With transition-state theory on r2SCAN+rVV10, we obtain for the reaction Si-Si + HF → Si-F + H-Si of one molecule with one Si-Si bond in amorphous SiOₓ with x = 1.75 (modelled as Si40O70) (at one 2.35 Å bond picked for a low product, with the attacked Si bonded to 3 O and 1 Si, and the leaving Si to 3 O and 1 Si at angles of 106°, 111° and 113° to the bond) (remark: not checked against measurements; the glass is a bond-switching model; other bonds change too; no tunnelling or back reaction) a base-10 logarithm of the ZPE-inclusive rate prefactor in s⁻¹ at 25 °C of 13.6, a log10 of the rate constant in s⁻¹ from the pre-reaction complex at 400 °C of 0.2, a log₁₀ k_eff (effective rate per bond in s⁻¹, equilibrium with 1 bar gas, 400 °C) of -2.8, a base-10 logarithm of the ZPE-inclusive rate prefactor in s⁻¹ at 400 °C of 12.7, a log10 of the rate constant in s⁻¹ from the pre-reaction complex at 900 °C of 5.2 and a log₁₀ k_eff (effective rate per bond in s⁻¹, equilibrium with 1 bar gas, 900 °C) of 0.9. Calculations on the reaction Si-C + H2 → Si-H + H-C of one molecule with one Si-C bond in amorphous SiC:H with a hydrogen content of 42 at.% (simulation cell Si40C44H60) (at one 2.1 Å bond picked for a low product, with the attacked Si bonded to 4 C, and the leaving C to 4 Si at angles of 98°, 109° and 128° to the bond) with transition-state theory on r2SCAN+rVV10 (remark: not checked against measurements; the glass is a bond-switching model; other bonds change too; no tunnelling or back reaction) yield a base-10 logarithm of the ZPE-inclusive rate prefactor in s⁻¹ at 25 °C of 12.5, a log10 of the rate constant in s⁻¹ from the pre-reaction complex at 400 °C of 4.2, a log₁₀ k_eff (effective rate per bond in s⁻¹, equilibrium with 1 bar gas, 400 °C) of -9.3, a base-10 logarithm of the ZPE-inclusive rate prefactor in s⁻¹ at 400 °C of 12.3, a log10 of the rate constant in s⁻¹ from the pre-reaction complex at 900 °C of 7.5 and a log₁₀ k_eff (effective rate per bond in s⁻¹, equilibrium with 1 bar gas, 900 °C) of -2.6.